formula	system	method	remark	result
pristine α-Al2O3(0001)	surface Al atom (bonded to 3 O, and to C and Zn of the adsorbate; 0.3 Å above the adsorbate-free surface's top heavy atom) beside intact adsorbed ZnEt2, coverage 0.73 per nm²	HSE06 ΔSCF on r²SCAN+rVV10 geometries	its lab check passed, but had no case like this; at best metastable, as a reacted form is lower	Al 2p3/2 core-level shift with respect to the substrate line 0.20 eV
clean RuAl(110) surface	surface Al atom (bonded to 6 Ru and 2 Al, and to O of the adsorbate; level with the adsorbate-free surface's top heavy atom) beside reacted SOCl2 (split into OS (on Al and Ru) and 2 × Cl (on Al and Ru)), coverage 1.00 per nm²	r²SCAN ΔSCF on r²SCAN+rVV10 geometries	its lab check passed, but had no case like this; other products may be lower	Al 2p3/2 core-level shift with respect to the substrate line 0.66 eV; Al 2p3/2 initial-state shift vs. the substrate line 0.66 eV; final-state contribution to the Al 2p3/2 core-level shift relative to the substrate peak 0.00 eV